r2SCAN gives La on Zr's site next to Ti on Hf's site in HfZrO4 (Pc) (polar orthorhombic phase, Hf and Zr in alternate (001) planes, charge -1) (remark: such values missed their lab check) an initial-state O 1s core-level binding-energy shift relative to the perfect crystal, averaged over 2 atoms 3.2 Å from the defect center of -0.43 eV, an O 1s initial-state CLS (binding-energy scale, perfect-crystal reference) of one atom at a distance of 3.4 Å from the defect centre of 0.06 eV, an O 1s initial-state CLS (binding-energy scale, perfect-crystal reference) of one atom at a distance of 3.5 Å from the defect centre of -0.38 eV, an initial-state O 1s core-level binding-energy shift relative to the perfect crystal (single atom 3.8 Å from the defect center, lower value of the 2 inequivalent sites at that distance) of -0.26 eV, an initial-state O 1s core-level binding energy shift relative to the pristine crystal for an atom 3.8 Å from the defect center (higher value of 2 inequivalent site types at that distance) of -0.03 eV and an O 1s initial-state CLS (binding-energy scale, perfect-crystal reference) of one atom at a distance of 3.9 Å from the defect centre of -0.36 eV. r2SCAN predicts that F<sub>O</sub>–Zr<sub>Al</sub> in α-Al<sub>2</sub>O<sub>3</sub> (charge state -2) (remark: such values missed their lab check) has an O 1s initial-state CLS (binding-energy scale, perfect-crystal reference) of one atom at a distance of 2.3 Å from the defect centre of -1.21 eV, an O 1s initial-state CLS (binding-energy scale, perfect-crystal reference) of one atom at a distance of 2.5 Å from the defect centre of -1.05 eV, an O 1s initial-state CLS (binding-energy scale, perfect-crystal reference) of one atom at a distance of 2.6 Å from the defect centre of -1.05 eV, an initial-state O 1s core-level binding-energy shift relative to the perfect crystal (single atom 2.7 Å from the defect center, lower value of the 2 inequivalent sites at that distance) of -1.18 eV, an initial-state O 1s core-level binding energy shift relative to the pristine crystal for an atom 2.7 Å from the defect center (higher value of 2 inequivalent site types at that distance) of -1.12 eV and an O 1s E<sub>B</sub>(defective) − E<sub>B</sub>(pristine), initial state only, single atom, 3rd highest value of 3 kinds of site at 3.1 Å from the defect centre of -1.01 eV. r2SCAN gives Hf on La's site next to interstitial H in hexagonal La2O3 (P-3m1) (charge +2, on the O site with 4 La at 2.37 to 2.45 Å) (remark: such values missed their lab check) an O 1s initial-state CLS (binding-energy scale, perfect-crystal reference) of one atom at a distance of 3.5 Å from the defect centre of 0.30 eV and an O 1s initial-state CLS (binding-energy scale, perfect-crystal reference) of one atom at a distance of 3.8 Å from the defect centre of 0.29 eV. r2SCAN gives F<sub>O</sub>–S<sub>O</sub> in monoclinic HfO<sub>2</sub> (defect charge -1, O site with CN = 3, host d(O–Hf) = 2.04–2.14 Å) (remark: such values missed their lab check) an initial-state O 1s core-level binding-energy shift relative to the perfect crystal, averaged over 2 atoms 4.0 Å from the defect center of -0.19 eV. r2SCAN predicts that Cl<sub>O</sub>–Mg<sub>Zr</sub> in baddeleyite (ZrO<sub>2</sub>) (defect charge +3, O site with CN = 3, host d(O–Zr) = 2.05–2.16 Å) (remark: such values missed their lab check) has an O 1s initial-state CLS (binding-energy scale, perfect-crystal reference) of one atom at a distance of 3.3 Å from the defect centre of 0.74 eV, an O 1s initial-state CLS (binding-energy scale, perfect-crystal reference) of one atom at a distance of 3.6 Å from the defect centre of 0.80 eV, an O 1s initial-state CLS (binding-energy scale, perfect-crystal reference) of one atom at a distance of 3.7 Å from the defect centre of 0.79 eV, an O 1s initial-state CLS (binding-energy scale, perfect-crystal reference) of one atom at a distance of 3.9 Å from the defect centre of 0.96 eV, an O 1s initial-state CLS (binding-energy scale, perfect-crystal reference) of one atom at a distance of 4.0 Å from the defect centre of 0.51 eV and an initial-state O 1s core-level binding-energy shift relative to the perfect crystal (single atom 4.1 Å from the defect center, lower value of the 2 inequivalent sites at that distance) of 0.41 eV. r2SCAN gives Ga<sub>Ge</sub>–H<sub>i</sub> in rutile GeO<sub>2</sub> (P4<sub>2</sub>/mnm, No. 136) (charge state 0) (remark: such values missed their lab check) an initial-state O 1s core-level binding-energy shift relative to the perfect crystal (single atom 2.7 Å from the defect center, lower value of the 2 inequivalent sites at that distance) of -0.31 eV, an initial-state O 1s core-level binding energy shift relative to the pristine crystal for an atom 2.7 Å from the defect center (higher value of 2 inequivalent site types at that distance) of 0.08 eV, an initial-state Ge 2p core-level binding-energy shift relative to the perfect crystal (single atom 2.8 Å from the defect center, lower value of the 2 inequivalent sites at that distance) of 0.01 eV, an initial-state Ge 2p core-level binding energy shift relative to the pristine crystal for an atom 2.8 Å from the defect center (higher value of 2 inequivalent site types at that distance) of 0.23 eV, an O 1s initial-state CLS (binding-energy scale, perfect-crystal reference) of one atom at a distance of 2.9 Å from the defect centre of 0.19 eV and an O 1s initial-state CLS (binding-energy scale, perfect-crystal reference) of one atom at a distance of 3.0 Å from the defect centre of -0.48 eV. r2SCAN gives Al<sub>Y</sub>–V<sub>O</sub> in cubic Y<sub>2</sub>O<sub>3</sub> (Ia-3, No. 206) (defect charge 0, Y site with CN = 6, host d(Y–O) = 2.25–2.33 Å) (remark: such values missed their lab check) an O 1s initial-state CLS (binding-energy scale, perfect-crystal reference) of one atom at a distance of 3.6 Å from the defect centre of 0.11 eV, an O 1s initial-state CLS (binding-energy scale, perfect-crystal reference) of one atom at a distance of 4.6 Å from the defect centre of -0.05 eV and an O 1s initial-state CLS (binding-energy scale, perfect-crystal reference) of one atom at a distance of 4.7 Å from the defect centre of 0.02 eV.